Computed values

germanium triphosphide [R-3m, rhombohedral] by r2SCAN => 11 component of the elastic stiffness tensor in Voigt notation 166 GPa, 12 component of the elastic stiffness tensor in Voigt notation 42.9 GPa, 13 component of the elastic stiffness tensor in Voigt notation 28.4 GPa, 33 component of the elastic stiffness tensor in Voigt notation 45.5 GPa, 44 component of the elastic stiffness tensor in Voigt notation 30.3 GPa, 14 component of the elastic stiffness tensor in Voigt notation 9.8 GPa
KAcSe4 [P4/nbm, tetragonal] by r2SCAN+rVV10 => mean Bader atomic volume of potassium 21.7 Å^3, mean Bader atomic volume of actinium 24.7 Å^3, mean Bader atomic volume of selenium 33.2 Å^3
SrNi2B2C [I4/mmm, tetragonal] by r2SCAN => 11 component of the elastic stiffness tensor in Voigt notation 239 GPa, 12 component of the elastic stiffness tensor in Voigt notation 107 GPa, 13 component of the elastic stiffness tensor in Voigt notation 104 GPa, 33 component of the elastic stiffness tensor in Voigt notation 250 GPa, 44 component of the elastic stiffness tensor in Voigt notation 65.1 GPa, 66 component of the elastic stiffness tensor in Voigt notation 97.7 GPa
TaPd12Zn3 [P4/mmm, tetragonal] by r2SCAN => absorption cross section per particle volume (C_abs/V) for a small sphere immersed in water, 400 to 700 nm 14 μm²/μm³, absorption cross section per particle volume (C_abs/V) for a small sphere immersed in water, 700 to 1350 nm 4.3 μm²/μm³
YPtCuSi2 [P4/nmm, tetragonal] by r2SCAN => worst-axis ρ_0λ 21.5 ×10⁻¹⁶ Ω m²
vanadium diantimonide [Fddd, orthorhombic] by r2SCAN => plasma frequency 1.37 eV, root-mean-square Fermi velocity 2.14 ×10⁵ m/s, ρλ 62.3 ×10⁻¹⁶ Ω m², ω_p,min 0.71 eV, ħω_p (max) 1.70 eV, best-axis ρλ 42.0 ×10⁻¹⁶ Ω m²
Ag3TeS [R-3, rhombohedral] by r2SCAN => formation energy -0.01 eV atom⁻¹
V2RuGe [Ama2] by r2SCAN => D(E_F) 0.56 per eV per atom
Cm(IO3)3 [P2_1/c, monoclinic] by r2SCAN => formation energy -1.00 eV atom⁻¹
Pd6CuSn [P4/mmm, tetragonal] by r2SCAN => mean Bader atomic volume of palladium 15.7 Å^3, mean Bader atomic volume of copper 11.6 Å^3, mean Bader atomic volume of tin 15.1 Å^3
cubic spinel zinc gallate by r2SCAN => zinc electric field gradient (V_zz) 0.00 ×10²¹ V/m², gallium electric field gradient (V_zz) -1.99 ×10²¹ V/m², asymmetry parameter of the electric field gradient at Ga 0.00, modulus of the gallium nuclear quadrupole coupling e²Qq/h 8.23 MHz, highest Ga NQR frequency 4.11 MHz, oxygen electric field gradient (V_zz) 1.35 ×10²¹ V/m²
Y2Cu3ZnAl4 [P-4m2, tetragonal] by r2SCAN => yttrium electric field gradient (V_zz) 3.68 ×10²¹ V/m², asymmetry parameter of the electric field gradient at Y 0.22, zinc electric field gradient (V_zz) -2.47 ×10²¹ V/m², asymmetry parameter of the electric field gradient at Zn 0.00, modulus of the zinc nuclear quadrupole coupling e²Qq/h 7.27 MHz, highest Zn NQR frequency 2.18 MHz
La3Ge2S8I [C2/c, monoclinic] by r2SCAN+rVV10 => germanium electric field gradient (V_zz) -2.30 ×10²¹ V/m², asymmetry parameter of the electric field gradient at Ge 0.49, modulus of the germanium nuclear quadrupole coupling e²Qq/h 10.9 MHz, highest Ge NQR frequency 1.78 MHz, iodine electric field gradient (V_zz) -18.3 ×10²¹ V/m², asymmetry parameter of the electric field gradient at I 0.48
LaCu2In [Pmma] by r2SCAN => electron occupation of the 5d subshell per lanthanum atom 2.4, occupied La 5d band center relative to the Fermi level -2.11 eV, electron occupation of the 4f subshell per lanthanum atom 0.2, occupied La 4f band center relative to the Fermi level -1.70 eV, electron occupation of the 3d subshell per copper atom 9.7, occupied Cu 3d band center relative to the Fermi level -3.03 eV
Sc8Cu2Au [C2/m, monoclinic] by r2SCAN => volume 21.1 A^3/atom
turquoise (CuAl6(PO4)4(OH)8·4H2O) by r2SCAN+U => electron occupation of the 3d subshell per copper atom 9.2, centroid of the occupied Cu 3d PDOS (E_VBM = 0) -3.20 eV, electron occupation of the 3p subshell per aluminum atom 0.7, centroid of the occupied Al 3p PDOS (E_VBM = 0) -4.88 eV, electron occupation of the 1s subshell per hydrogen atom 0.4, centroid of the occupied H 1s PDOS (E_VBM = 0) -6.66 eV